wurtzite gallium(III) nitride (space group P63mc), complex formed by a Cd substitutional on Ga and a Mn substitutional on Ga, charge 0, spin 3/2, about Cs symmetry, nucleus: Cd with 4 N at 2.16 to 2.26 Å, part of the defect, 3.21 Å from the atom with the most spin / DFT-HSE06 (remark: the isotropic part lacks core polarization) / cadmium-111 principal hyperfine constant smallest in magnitude -27.1 MHz / second-largest-magnitude principal value of the ¹¹¹Cd hyperfine tensor -27.7 MHz / cadmium-111 principal hyperfine constant largest in magnitude -27.7 MHz
a-In-Zn-O (cation ratio In:Zn = 1:3), O atom (neighbours Zn at 1.94 Å (which has 4 O), Zn at 1.99 Å (4 O), Zn at 2.06 Å (4 O), Zn at 2.07 Å (4 O); 3.94 Å from the defect) at an O vacancy (charge 0; the missing O was bonded to 4 Zn; nearest metals Zn at 1.2 Å, Zn at 1.5 Å, Zn at 2.6 Å, Zn at 3.0 Å and Zn at 3.0 Å), 1 eV broadening, energy scale calibrated to ZnO's measured peak / r2SCAN with half a core hole (remark: such values missed their lab check; a learned potential made the glass; it may ionize in a larger cell; includes a lasting rearrangement of the glass) / leading-edge position of the O K-edge XAS at σ_abs = 0.25 Mb 531.47 eV / O K-edge XAS intensity-weighted average energy (IWAE, 528–548 eV) 538.69 eV / position of the only O K-edge absorption peak 536.6 eV
amorphous In-Ga-Zn oxide (In:Ga:Zn = 10:1:1), In atom (bonded to 5 O; to 6 O without the defect; 3.85 Å from the defect) at an O vacancy holding two H (charge +2; as one H on metal and a hydroxyl; the missing O was bonded to 3 In and 1 Ga; nearest metals Ga at 1.8 Å, In at 2.2 Å, In at 2.5 Å, In at 2.8 Å and In at 3.6 Å) / DFT-r2SCAN (remark: not checked against measurements; a learned potential made the glass; includes a lasting rearrangement of the glass; without the cell's charged background, about 0.2 eV higher per unit of positive charge; with the core hole its sign may differ) / initial-state ΔBE(In 1s) vs. the In mean in the defect-free film -0.20 eV / In 1s binding energy shift in the initial-state approximation, relative to the same atom without the defect 0.09 eV
tetragonal magnesium fluoride, Ar in an interstitial position / DFT-HSE06 (remark: the guest may have taken a host atom's site; this charge state isn't settled) / closest argon–fluorine distance, charge state +2 1.74 angstrom / closest argon–magnesium distance, charge state +1 2.37 angstrom
a-In-Ga-O (cation ratio In:Ga = 1:5), O atom (bonded to 3 Ga; 3.31 Å from the defect) at an O vacancy (charge +2; the missing O was bonded to 3 Ga; nearest metals Ga at 2.2 Å, Ga at 2.6 Å, Ga at 2.9 Å, Ga at 3.1 Å and Ga at 3.1 Å) / LAK on r2SCAN geometries (remark: such values missed their lab check; a learned potential made the glass) / nuclear quadrupole coupling constant C_Q of ¹⁷O 4.82 MHz
a-In-Zn-O (cation ratio In:Zn = 1:5), O atom (neighbours Zn at 1.91 Å (which has 2 O), Zn at 2.00 Å (4 O), Zn at 2.09 Å (4 O), In at 2.24 Å (6 O); 2.84 Å from the defect) at an O vacancy (charge 0; the missing O was bonded to 1 In and 3 Zn; nearest metals Zn at 1.3 Å, Zn at 1.5 Å, Zn at 2.1 Å, In at 2.6 Å and In at 3.4 Å) / r2SCAN ΔSCF (remark: not checked against measurements; a learned potential made the glass; includes a lasting rearrangement of the glass) / O 1s core-level binding energy shift relative to the O average in the defect-free film 0.19 eV
an N vacancy with added H and F near the interface of Si3N4 on the polar faces of GaN, 1.4 Å into the GaN from interface 1, the Ga face, (0001), of GaN against Si3N4 / DFT-HSE06 (remark: one site in one model; a lower state of another sort isn't counted; not checked against measurements) / binding energy (positive if bound) relative to a free H atom and a free F atom (Fermi level at the CBM of GaN) 6.10 eV
reaction Cu(P(CH3)3)(acac)* → Cu(CH3C(O)CHC(CH2)O)(P(CH3)3)* + H* on Al-terminated θ-CuAl2(001) precovered with 2.7 CH3CH(CH2)CH3 per nm², 1.83 nm² cell, acac: acetylacetonate / harmonic transition-state theory on r2SCAN+rVV10//rev-vdW-DF2 (remark: the same calculation in rev-vdW-DF2 missed its lab check on clean surfaces' barriers; the surface itself rearranges; a bond is so stretched that an adsorbate may be little more than its pieces; the layer rearranges into a higher form than its reference, and a lower one may exist; an adsorbed state may be short-lived; it may split as it lands; the search may have missed a lower arrangement of the layer; may be too fast, as any rise to the separated fragments isn't counted) / log10 of the forward rate coefficient in s⁻¹ at 200 °C -4.7 / log10 of the forward rate coefficient in s⁻¹ at 300 °C -1.6 / log10 of the forward rate coefficient in s⁻¹ at 400 °C 0.6
reaction Rh(Me-amd)(CO)2* → Rh(Me-amd)(CO)* + CO* on Rh(111) precovered with 6.4 CH3 per nm², 1.57 nm² cell, Me-amd: N,N'-dimethylacetamidinate / RPBE//rev-vdW-DF2 (remark: the saddle has no imaginary mode on a rigid slab; any barrier to entering the layer is left out) / energy of the activated complex relative to the reactant in the gas phase 0.18 eV
aqueous oxidation of the Si-H bond of Si(CH3)3-H (a cluster model of hydrogen-rich SiC or SiCO) by peracetic acid, 3 further explicit waters, etchant at 1 mol/L, one-step oxidation / ωB97M-V/C-PCM//B3LYP-D4 (remark: this method missed its lab check; the change with temperature is unreliable; B3LYP-D4 and ωB97M-V disagree, so the saddle may be misplaced; probably too high, as this functional overestimates saddles with a long O-O bond) / log10 of the per-bond transition state theory rate in s⁻¹ at 80 °C in 1 M etchant -8.4
amorphous oxide with a metal composition of In:Ga:Zn = 1:3:6, O atom (bonded to 1 In, 1 Ga and 1 Zn; 3.52 Å from the defect) at interstitial H (charge +1; as a hydroxyl; nearest metals Zn at 2.5 Å, Zn at 2.5 Å, Zn at 2.6 Å, Ga at 3.1 Å and In at 3.6 Å) / DFT-r2SCAN (remark: such values missed their lab check; a learned potential made the glass; includes a lasting rearrangement of the glass) / nuclear quadrupole coupling constant C_Q of ¹⁷O 5.22 MHz / asymmetry η_Q of the quadrupole coupling tensor 0.31
a perfect crystal of fluorite CoSi2, pulled normal to (111) at 0 K with the lateral lattice held and no shear, in its smallest cell, which allows no slip, tension positive / DFT-PBEsol / normal stress at 30% elongation 27.9 GPa
extra H atom placed interstitially in amorphous In-Ga-Sn-Zn oxide with In:Ga:Sn:Zn = 2:1:1:2, 145-atom sample no. 1, Fermi level at the conduction band minimum, against ½H2 / HSE06 (relaxed in HSE06) (remark: a learned potential made the glass; not checked against measurements) / formation energy at the most stable site in charge state +1 -1.11 eV / formation energy at the energetically preferred site for net charge -1, taking only the hydride form for the -1 state 1.24 eV / E_form at the most stable site (OH beside 2 trapped e⁻, q = -1) 0.57 eV
HBr adsorbed on amorphous Si3N4 with 4.3 F and 4.3 NH per nm², coverage 0.86 per nm², intact / ωB97M-V//r2SCAN+rVV10 (remark: not checked against measurements; one small patch, and a learned potential made the glass; the surface is metastable, as it has a lower form; at best metastable, as a reacted form is lower in r2SCAN+rVV10) / E_ads (negative for stable adsorption) -0.32 eV
a-In-Ga-O (cation ratio In:Ga = 3:1), In atom (bonded to 5 O; 2.82 Å from the defect) at interstitial H (charge -1; as H on metal; nearest metals In at 1.8 Å, In at 2.1 Å, In at 2.3 Å, In at 2.8 Å and In at 3.5 Å) / HSE06 on r2SCAN geometries (remark: such values missed their lab check, which had only other elements; a learned potential made the glass; usually not the lowest form at this charge) / ¹¹⁵In NMR quadrupolar coupling parameter C_Q -172 MHz
Hf0.5Zr0.5O2 with the monoclinic P21/c structure, Mg acceptors on 6.25% of the cation sublattice, O-site vacancies (3.12%) providing charge compensation, clamped to the polar phase's (111) plane at -2% biaxial strain, in its own lowest orientation, one quasi-random Hf15Zr15Mg2O62 cell / r2SCAN+rVV10 (remark: the monoclinic phase is strongly distorted) / effective coordination number of magnesium 5.2 / mean bond length at Mg sites 2.083 angstrom / effective coordination number of hafnium 6.3 / mean bond length at Hf sites 2.110 angstrom / effective coordination number of zirconium 6.4 / mean bond length at Zr sites 2.128 angstrom
excess Ir atom in non-crystalline Si4O5N2, charge -1, mean over cells' lowest sites / DFT-r2SCAN (remark: a learned potential made the glass) / atoms-in-molecules (AIM) charge on Ir -0.79 e / total magnetic moment 0.0 μ_B
hydroxylated m-HfO2(-111) surface with terminal OH, bridging OH and H2O coverages of 2.3, 2.3 and 2.3 nm⁻², Ti atom (in C9H21O3Ti; bonded to 3 O, and to 3 O of the surface) of the adsorbed product of the step O-H* + Ti(OiPr)4 → O-Ti(OiPr)3* + iPrOH, coverage 0.76 per nm² / r2SCAN ΔSCF on r2SCAN+rVV10 geometries (remark: its lab check passed, but had no case like this; its calibration, in a metal, may not carry over; the product may have lower forms; less sure for a transition metal in a compound) / Ti 2p3/2 BE (vs. E_vac of the adsorbate-free surface, one-point calibration to experiment) 462.32 eV
a-Ga-Zn-O (cation ratio Ga:Zn = 2:1), O atom (bonded to 2 Ga and 1 Zn; 2.63 Å from the defect) at an O vacancy with one H 2.5 Å away (charge -1; as H on metal; the missing O was bonded to 2 Ga and 2 Zn; the metals nearest to the vacant site are Zn at 1.6 Å, Ga at 2.1 Å, Ga at 2.2 Å, Zn at 2.4 Å and Ga at 3.6 Å) / DFT-r2SCAN (remark: not checked against measurements; a learned potential made the glass; metals trap two of the electrons; without the cell's charged background, about 0.2 eV higher per unit of positive charge; with the core hole its sign may differ) / initial-state ΔBE(O 1s) vs. the O mean in the defect-free film -0.32 eV / O 1s binding energy shift in the initial-state approximation, relative to the same atom without the defect -0.35 eV
OOH adsorbed on Ru(0001) precovered with 2.9 CH2CHCH2 per nm², 1.02 nm² cell / rev-vdW-DF2 (remark: this method missed its lab check on clean surfaces; an adsorbed state may be short-lived; a bond is so stretched that an adsorbate may be little more than its pieces; includes a transfer of charge that depends on the cell, and is probably overstated) / ΔΔE_ads vs. clean surface (positive = weaker binding) 0.30 eV
a-Ga-Zn-O (cation ratio Ga:Zn = 5:1), O atom (of those within 4 Å) whose 1s level changes most at an O vacancy (charge 0) / HSE06 on r2SCAN geometries (remark: such values missed their lab check; a learned potential made the glass; some sites include a lasting rearrangement of the glass) / site-averaged magnitude of C_Q for ¹⁷O (32 sites) 4.68 MHz / smallest absolute ¹⁷O NQCC (C_Q) of 32 oxygen sites 1.51 MHz / max abs(C_Q) of ¹⁷O over 32 sites 6.13 MHz / standard deviation (1σ) of the magnitude of the ¹⁷O quadrupolar coupling constant C_Q over 32 sites 1.34 MHz / average of abs(C_Q) for oxygen-17 over the 3 sites where it is bound to 2 Ga 5.40 MHz / mean magnitude of the ¹⁷O quadrupolar coupling constant C_Q over the 14 sites coordinated by 2 Ga and 1 Zn 5.16 MHz
ferroelectric LN (space group R3c), Er substitutional on Nb / DFT-HSE06 (remark: this charge state isn't settled) / closest erbium–oxygen distance, charge state +4 2.06 angstrom / displacement of Er from the lattice site in charge state +4 0.36 angstrom / closest erbium–oxygen distance, charge state +3 2.09 angstrom / displacement of Er from the lattice site in charge state +3 0.33 angstrom / closest erbium–oxygen distance, charge state +2 2.09 angstrom / displacement of Er from the lattice site in charge state +2 0.26 angstrom
PtF6 on PtSi(011) (axes b < a < c), Si termination, precovered with 5.1 F per nm², 1.58 nm² cell / rev-vdW-DF2 (remark: this method missed its lab check on clean surfaces; the surface itself rearranges; an adsorbed state may be short-lived) / adsorption energy (negative values indicate binding) -4.01 eV
bare Ni(111), ordered monolayer of the phosphonic acid C6H7O3P (R-PO(OH)2 → RPO3* + H2, R = phenyl), 3.21 molecules per nm², 1 per cell / rev-vdW-DF2 (remark: not checked against measurements; uncertain by about 0.2 μB) / m_spin(coated FM slab) − m_spin(uncoated FM slab) 0.5 μB per molecule